1. lanthanum uranium oxide (La₆UO₁₂) (space group R3̄, No. 148), +1.5% (0001) biaxial strain: DFT (r2SCAN) static dielectric constant κ 19
2. C₅H₅N₃Te (space group P1̄, No. 2): r2SCAN+rVV10 conduction-band effective mass 1.24 m0
3. chalcopyrite MgSiP2 (space group I-42d), +1% uniaxial strain along [100]: DFT-PBEsol conduction-band effective mass 0.35 m0
4. MgCd₃Nb₄Bi₄ intermetallic (space group Amm2, No. 38): PET-OMat-S (machine-learned potential) isotropic shear modulus μ (Hill approximation) 20.63 GPa, Hill-averaged Young's modulus 55.99 GPa, Poisson's ratio from the Hill-averaged bulk and shear moduli 0.357, longitudinal wave velocity of the polycrystalline aggregate 3.189 km/s, transverse wave speed cT in a polycrystalline solid 1.503 km/s, Debye temperature from elastic constants 175.1 K
5. Pd6SbTe2 (space group I4mm), -0.5% biaxial strain in the (001) plane: hybrid DFT (HSE06) computed Eg 0.0 eV
6. Y₃CoZn₂ intermetallic (space group P4/mmm, No. 123), external pressure of 3 GPa: optPBE-vdW magnetization M 0.1 μB per atom
7. yttrium copper oxide (YCuO₃) (space group Pbcm, No. 57): DFT (r2SCAN) mean atomic volume 12 Å³ per atom
8. Hf₃Co₂Li₃ intermetallic (space group P6̄2m, No. 189), in the unit cell of Hf₃Co₂Cu₃: DFT-PBEsol near-Fermi-level density of states (DOS, window half-width ≈ 0.2 eV) 0.745 states/eV per atom